Calculated properties

When tetragonal AuCsCl3 perovskite is calculated with r2SCAN+rVV10, the volumetric mass density is 4.98 g/cm3, the ΔE vs. competing phases is -29 meV/atom and the energy of cohesion is 3.03 eV per atom.
We ran HSE06 on BaSr2O4 in I4/mmm and found that its heat of formation is -2.35 eV per atom.
When Cu2GaAl2 in P-3m1 is calculated with r²SCAN, the shear modulus is 43 GPa and the modulus of elasticity in tension is 113 GPa.
We ran strained cells' stresses (r2SCAN) on Sc2SeS2 in Immm and found that its longitudinal elastic constant supplied to AMSET is 111 GPa.
When CuNaKAsSe4 in I-4 is calculated with r2SCAN, static, by perturbation theory, the static powder d_eff is 169.02 pm/V and the static SHG d_max (parallel polarizations) is 230.92 pm/V.
We ran r2SCAN+rVV10 on Hg2SiSe4 in I4_1/a and found that its heat of formation is -0.29 eV per atom.
When NaCl-type lanthanum monotelluride is calculated with PBEsol, the magnetization M is 0.00 μ_B/atom.
We ran HSE06 on CuCs3Si4 in Pmmn and found that its cell volume per atom is 34.6 Å³ per atom.
When Sn5Co7Fe14Ta19Zr2Sr8Sb16S8 in Imm2 is calculated with r²SCAN, the heat of formation is -0.67 eV per atom.
We ran r2SCAN+rVV10 on PtNiS2Br2 in R-3m and found that its bulk modulus K is 39 GPa.
We ran r²SCAN on AlFeN2 in P-4m2 and found that its theoretical band gap is 0.77 eV.
We ran r²SCAN on V4TiHf in R3m (remark: the magnetic order is undecided) and found that its magnetization M is 0.02 μ_B/atom.
We ran r2SCAN+DMFT at 600 K on V6Hf3LaSr8O27 in P-31m (double counting: following, bands: r2scan, kelvin: 600) and found that its relative change in resistivity for a tenfold reduction in the assumed scattering rate is 47 %.
We ran G0W0@r2SCAN on Nb4ZnSe8 in F-43m (start: r²SCAN, carriers: electrons) and found that its smallest principal electron effective mass (G₀W₀) is 1.85 m0, its largest principal electron effective mass (G₀W₀) is 1.85 m0, its assured electron density-of-states effective mass (G0W0) is 3.40 m0, its electron Fermi-surface complexity factor from one-shot GW is 2.5 and its assured n-type complexity factor calculated with G0W0 is 2.5.
We ran phonons at Γ and the response to a field (r2SCAN+rVV10) on Bi2OSe2 in P4/nmm (temperature: 600, bands: hse06, carriers: electrons, doping: 19) and found that its effective energy of the polar optical phonons is 21 meV.
When CaMgS2 in R-3m is calculated with r²SCAN, the magnetization M is 0.00 μ_B/atom.
We ran r²SCAN on Sr3Mg2CdZn3Sb6 in P3m1 and found that its volumetric mass density is 5.18 g/cm3, its ΔE vs. competing phases is 13 meV/atom and its energy of cohesion is 2.68 eV per atom.
We ran r2SCAN+rVV10 on BiCs2Sb in P2_1/c and found that its cell volume per atom is 47.1 Å³ per atom.
We ran r²SCAN on aragonite-type strontium carbonate and found that its magnetization M is 0.00 μ_B/atom.
When Zn5Rb2O6 in P-4m2 is calculated with HSE06, the theoretical smallest direct band-gap energy E_g,dir is 2.45 eV, the volumetric mass density is 5.14 g/cm3 and the ΔE vs. competing phases is 112 meV/atom.
When the (100) facet of Nb2BaKO6 in Fm-3m is calculated with r²SCAN, the specific surface energy is 1.08 J/m^2.
When Ga8Au5K in P-3m1 is calculated with r²SCAN, the spin polarization P of the electric current (P < 0 for minority spin) is 0.00 % and the ħω_p,max − ħω_p,min is 5.27 eV.
When Be2ZnTe3 in Cmc2_1 (temperature: 300) is calculated with Boltzmann equation in PET-MAD, on a structure that the potential relaxed and DFT didn't, the mean LTC at 300 K (phonon Boltzmann equation, machine-learned force field) is 17.60 W/m-K, the largest principal value of the lattice thermal conductivity tensor at 300 K (machine learning interatomic potential, phonon BTE) is 19.78 W/m-K, the smallest eigenvalue of κ_lat (ML potential, phonon BTE, T = 300 K) is 15.48 W/m-K, the ratio of κ_L along the most conductive direction to that along the least conductive at 300 K (Boltzmann transport, ML interatomic potential) is 1.28, the average isotopically pure lattice thermal conductivity at 300 K (BTE, machine-learning potential) is 19.07 W/m-K and the average phonon linewidth as a percentage of frequency at 300 K from a BTE calculation with a machine learning potential (MLP) is 0.66 %.
We ran PBEsol on Al5CuTi2 in Pmmm and found that its volumetric mass density is 4.13 g/cm3, its ΔE vs. competing phases is -18 meV/atom and its Fermi-level density of states is 0.32 per eV per atom.